Computed values

At the HSE06 level, a Si dangling bond (backed by three C) with N in place of the Si near the interface of SiO2 on the polar faces of 4H-SiC (model 3) (0.7 Å into the 4H-SiC from interface 1, the Si face, (0001), of 4H-SiC against SiO2) (remark: one site in one model; not checked against measurements) shows a passivation reaction energy (negative if exothermic) exchanging atoms with N2 molecules and Si (Fermi level at mid-gap of 4H-SiC) of 3.02 eV. According to B3LYP-D4/C-PCM with no outer waters, [WO₂(C₂H₃O₂)(OH)(H₂O)₂] in water (distorted octahedral, singlet, ligand bound by 1 carboxyl O; ligand, in any protonation state: acetate) has a highest harmonic wavenumber of 3815 cm-1. According to HSE06, Al on Si's site next to C on N's site in β-Si3N4 [P63/m] (in its lowest form at each charge) (remark: not checked against measurements) has a transition level above valence band (+1/0) of 0.22 eV, a pressure coefficient of the transition level's height above the valence band (+1/0) of -3 meV/GPa and a pressure coefficient of the transition level's depth below the conduction band (+1/0) of 17 meV/GPa. At the r2SCAN level, interstitial Si (Siᵢ) in 3C-SiC [F-43m] (3C polytype, charge +3, Td symmetry, atom: the defect's Si, with 4 C and 6 Si as neighbours) (remark: a nearby empty level may soften the modes too much) shows an on-site force constant (stiffest axis, with all other atoms held) of 31.4 eV/Å², an on-site force constant (middle axis, with all other atoms held) of 29.5 eV/Å² and an on-site force constant (softest axis, with all other atoms held) of 25.5 eV/Å². According to harmonic transition-state theory on RPBE//rev-vdW-DF2, the reaction CH3CH2I* → C2H5* + I* on Ru(0001) precovered with 1.9 chd per nm² (1.59 nm² cell, chd: 1,3-cyclohexadiene) (remark: any barrier to entering the layer is left out; further bonds break past the saddle) has a log10 of the reaction probability per collision from the gas (300 °C, if the layer doesn't block it) of -4.5. According to ωB97X-D3(BJ), the gas-phase reaction RhCl(CO)₂ + HBr → RhBr(CO)₂ + HCl has a reaction entropy at 298 K and 1 bar of -2.1 J/(mol K) and a zero-point contribution to the reaction enthalpy of 0.8 kJ/mol. According to r2SCAN, a Zn atom (bonded to 4 O; 2.65 Å from the defect) at an O vacancy (charge 0; the missing O was bonded to 2 In and 2 Zn; nearest metals In at 1.6 Å, Zn at 1.9 Å, In at 2.2 Å, Zn at 2.7 Å and In at 3.8 Å) in amorphous In-Zn-O with In:Zn = 5:1 (remark: not checked against measurements; a learned potential made the glass; it may ionize in a larger cell; with the core hole its sign may differ) has an initial-state Zn 1s binding-energy shift (relative to its element's mean in the defect-free film) of 0.43 eV and an initial-state Zn 1s binding-energy shift (relative to the same atom without the defect) of 0.56 eV. At the rev-vdW-DF2 level, the band of the Si-O stretch of OH bonded to Hf and Si (one mode per cell) at the reacting site after the step O-HfBr3* + H2S → O-HfBr2(SH)* + HBr (earlier: HfBr4 binds at O-H and loses Br as HBr) on α-cristobalite SiO2(101) with 4.9 single silanols per nm² (1.6 nm² cell) (remark: not checked against measurements; the product may have lower forms) shows an infrared intensity (per cell, field normal to the surface) of 59 km/mol. According to transition-state theory on r2SCAN+rVV10 with PBEsol's prefactor, a single Cr adatom at a triangular-microfacet step edge (B step) on the (111) face of Pt (remark: this method missed its lab check on barriers; the slab's magnetism may be an artefact; only a scale, as the barrier is under 3 kT) has a rate per path of hopping on the terrace (400 °C) of 1.7e+11 s⁻¹. According to RPBE//r2SCAN+rVV10, the ligand transfer F* + SiBr(CH3)3 → Br* + SiF(CH3)3, which hands Br to a top Li atom (originally bonded to 5 F) on LiF(100) (1.18 nm² cell) (remark: r2SCAN+rVV10 missed its lab check on barriers; the product has a lower form) has an overall barrier (largest rise from any state to a later one, desorption included) of 1.86 eV. According to DD-RSH-CAM, interstitial N in luzonite Ga3AlAs4 [P-43m] (an ordered alloy) (remark: a lower state may be missing; this method missed its lab check on levels) has a zero phonon line (electron capture at charge 0) of 1.01 eV, a relaxation energy (electron capture at charge 0) of 0.50 eV, a mean phonon energy (electron capture at charge 0) of 30 meV, a lower bound on the Huang Rhys factor (electron capture at charge 0) of 16.7, a classical barrier to nonradiative capture (electron capture at charge 0) of 0.13 eV and an emission peak if radiative (electron capture at charge 0) of 0.51 eV. According to HSE06 on r2SCAN geometries, an O atom (bonded to 2 In and 1 Ga at 1.84 to 2.29 Å) in amorphous In-Ga-O with In:Ga = 1:2 (defect-free, quenched sample 8) (remark: such values missed their lab check; a learned potential made the glass) has a quadrupole coupling C_Q of ¹⁷O of 5.63 MHz.